DFT results

compound & space group & system & theory & remark & isotropic component of the aluminum-27 hyperfine interaction [MHz] & ²⁷Al dipolar hyperfine coupling b (A$_{∥}$ = a$_{iso}$ + 2b) [MHz] \\
\hline
wurtzite AlN & P6$_{3}$mc & (S$_\text{N}$ + B$_\text{Al}$) complex, charge 0, spin 1/2, about Cs symmetry, nucleus: Al with 4 N at 1.86 to 1.90 Å, 4.81 Å from the atom with the most spin, mean of 2 alike & PBEsol on HSE06 geometries & this charge is never the stable one; the isotropic part lacks core polarization & 25.4 & 0.73 \\